First-principles data

Q: What does HSE06@PBE give for Al2Ga4SbAs5 in Cm?
A: The calculated band gap is 0.9 eV.